crystal & symmetry & functional & result \\
\hline
VTiAlO6 & P4_2nm & r2SCAN meta-GGA & number of 3p electrons per aluminum atom in filled states 0.6; occupied Al 3p band centre relative to the VBM -4.63 eV; number of 3d electrons per titanium atom in filled states 1.9; occupied Ti 3d band centre relative to the VBM -3.78 eV; number of 3d electrons per vanadium atom in filled states 2.8; occupied V 3d band centre relative to the VBM -4.26 eV \\
SrCo2Si2 & Cmcm & r2SCAN meta-GGA & number of 3d electrons per cobalt atom in filled states 8.1; occupied Co 3d band centre relative to E_F -1.66 eV; number of 3p electrons per silicon atom in filled states 3.2; occupied Si 3p band centre relative to E_F -3.20 eV \\
Sn2CuPtY & I-4m2 & r2SCAN meta-GGA & number of 5s electrons per tin atom in filled states 1.4; occupied Sn 5s band centre relative to E_F -8.26 eV; number of 5p electrons per tin atom in filled states 3.0; occupied Sn 5p band centre relative to E_F -3.45 eV \\
ZnAg5La6 & Immm & r2SCAN meta-GGA & number of 3d electrons per zinc atom in filled states 9.9; occupied Zn 3d band centre relative to E_F -7.15 eV \\
Al6Pd4La & P-6m2 & r2SCAN meta-GGA & number of 3p electrons per aluminum atom in filled states 2.1; occupied Al 3p band centre relative to E_F -3.53 eV \\
Sn2AuAg & P2_1/m & r2SCAN meta-GGA & number of 4d electrons per silver atom in filled states 9.8; occupied Ag 4d band centre relative to E_F -5.17 eV; number of 5d electrons per gold atom in filled states 9.6; occupied Au 5d band centre relative to E_F -5.19 eV; number of 5s electrons per tin atom in filled states 1.7; occupied Sn 5s band centre relative to E_F -7.00 eV \\
W11MoO36 & Pmmm & r2SCAN meta-GGA & number of 5d electrons per tungsten atom in filled states 3.0; occupied W 5d band centre relative to the VBM -4.60 eV; number of 4d electrons per molybdenum atom in filled states 3.3; occupied Mo 4d band centre relative to the VBM -4.51 eV; number of 2p electrons per oxygen atom in filled states 4.8; occupied O 2p band centre relative to the VBM -2.84 eV \\
Sr3LaZn4 & P4/mmm & r2SCAN meta-GGA & number of 5d electrons per lanthanum atom in filled states 2.9; occupied La 5d band centre relative to E_F -1.52 eV; number of 4f electrons per lanthanum atom in filled states 0.2; occupied La 4f band centre relative to E_F -0.87 eV; number of 3d electrons per zinc atom in filled states 10; occupied Zn 3d band centre relative to E_F -7.21 eV \\
Sn4InCo & C2/c & r2SCAN meta-GGA & number of 3d electrons per cobalt atom in filled states 8.0; occupied Co 3d band centre relative to E_F -1.89 eV; number of 5s electrons per indium atom in filled states 1.3; occupied In 5s band centre relative to E_F -4.82 eV; number of 5p electrons per indium atom in filled states 1.8; occupied In 5p band centre relative to E_F -4.04 eV \\
IrRuZrY & F-43m & r2SCAN meta-GGA & number of 5d electrons per iridium atom in filled states 8.0; occupied Ir 5d band centre relative to E_F -3.29 eV \\
AuMoHf2 & P4/mmm & r2SCAN meta-GGA & number of 5d electrons per hafnium atom in filled states 3.0; occupied Hf 5d band centre relative to E_F -2.19 eV; number of 4d electrons per molybdenum atom in filled states 5.5; occupied Mo 4d band centre relative to E_F -1.67 eV; number of 5d electrons per gold atom in filled states 9.5; occupied Au 5d band centre relative to E_F -5.50 eV \\
ZnScCrO4 & Imma & r2SCAN+U & number of 2p electrons per oxygen atom in filled states 5.1; occupied O 2p band centre relative to the VBM -3.19 eV \\